DFT results

Formula & Space group & Case & Method & Remark & Surface energy [J/m2] \\
\hline
AsLaNZn & #160 & (112̄0) facet, 5.9 Å thick & mBEEF & doubtful: it includes the strain energy of another functional's geometry & 0.7 \\
AsCaCu & #187 & (112̄0) facet, 6.1 Å thick & SevenNet-0 (machine-learned potential) & - & 0.8 \\
HfO2 & P42/nmc & (101) surface, 8.8 Å film & HSE06 hybrid DFT & - & 1.2 \\
SiTaV & #62 & (001) facet, 3.9 Å thick & HSE12s & doubtful: it includes the strain energy of another functional's geometry & 3.2 \\
HfN₄TiZr₂ & #99 & (110) facet, 4.5 Å thick & optB88-vdW & doubtful: it includes the strain energy of another functional's geometry & 1.7 \\
IrO2 & P42/mnm & (100) surface, 9.0 Å film & DFT-LDA & doubtful: it includes the strain energy of another functional's geometry & 2.7 \\
Ga2PSb & P3m1 & (11-20) surface, 10.2 Å film & HSE06 hybrid DFT & doubtful: it includes the strain energy of another functional's geometry & 0.4 \\
AsSn & #194 & (101̄0) facet, 3.4 Å thick & PBEsol+D3(BJ) & doubtful: it includes the strain energy of another functional's geometry & 1.0 \\
MnSe & #194 & (112̄0) facet, 9.4 Å thick & PET-OMat-S (machine-learned potential) & not the ground state & 0.5 \\
Ta2Mo5 & I4/mmm & (101) surface, 9.4 Å film & DFT (PBEsol) & - & 3.7 \\
AsRhS & #31 & (100) facet, 9.1 Å thick & r²SCAN+SOC & - & 1.5 \\
AgCuIn2S4 & I-42m & (100) surface, 14.1 Å film & HSE06 hybrid DFT & - & 0.9 \\
PtY₃ & #62 & (001) facet, 12.9 Å thick & r²SCAN+rVV10 & - & 1.4 \\
BrHOSr & #12 & (010) facet, 4.2 Å thick & MACE-MPA-0+D3(BJ) (machine-learned potential) & - & 0.5 \\
CsKNa₂Te₂ & #164 & (101̄0) facet, 13.9 Å thick & MS-PBEl & doubtful: it includes the strain energy of another functional's geometry & 0.5 \\
AuZn5 & P21/m & (010) surface, 4.0 Å film & PET-MAD-S 1.6 (machine-learned potential) & doubtful & 1.0 \\